Computed values

At the DFT (r2SCAN) level, Fe2 Ga3 Mn4 (#164) shows a volume increase of the magnetic state relative to the nonmagnetic state of 19.19 % and a magnetic deformation ΣM of 3.60 %.